At the r2SCAN level, Ba₂Ru₂Cu₄P₅ (001) (P4/mmm) shows a γ_surf of 0.73 J/m^2.
At the r2SCAN+rVV10 level, RuTeSe (100) (P2₁3) shows a γ_surf of 1.21 J/m^2.
According to r2SCAN, the (111) surface of Y3Pd2 (P4/mbm) has a γ_surf of 1.15 J/m^2.
At the r2SCAN level, CoScCrO₄ (110) (Imma) (remark: may be polar) shows a γ_surf of 1.49 J/m^2.
According to r2SCAN+rVV10, the (21-1) surface of CsAgZrTe2S (P21/m) has a γ_surf of 0.40 J/m^2.
According to r2SCAN+rVV10, the (001) surface of Be2InPN4 (I-42m) has a γ_surf of 2.38 J/m^2.
At the r2SCAN level, the (21-31) surface of LaRh (P63/mmc) shows a γ_surf of 0.32 J/m^2.
According to r2SCAN+rVV10, TiZnGa₂ (101) (P4/mmm) has a γ_surf of 1.75 J/m^2.
At the r2SCAN level, the (110) surface of BaMg4Si2 (P42/mnm) shows a γ_surf of 0.77 J/m^2.
According to r2SCAN, BaSc₃O₅ (131) (Cmcm) has a γ_surf of 0.79 J/m^2.
According to r2SCAN, the (001) surface of Ba12Sr4Ca7BeMo8O48 (Cm) (remark: perhaps lowered by a distortion) has a γ_surf of 0.94 J/m^2.
At the r2SCAN level, the (01-12) surface of hexagonal La2O3 (P-3m1) shows a γ_surf of 0.87 J/m^2.
According to r2SCAN+rVV10, Hg₅Cd₁₂GeSe₆S₁₂ (131) (Cm) has a γ_surf of 0.42 J/m^2.
At the r2SCAN+rVV10 level, the (011) surface of Co4GaGeAs2 (Pm) shows a γ_surf of 1.73 J/m^2.
At the r2SCAN+rVV10 level, Sr₄Cu₃Sb₄S₁₂ (011) (P1) shows a γ_surf of 0.59 J/m^2.
According to r2SCAN+rVV10, YInSe₂ (0001) (R3̄m) (remark: may be polar) has a γ_surf of 0.67 J/m^2.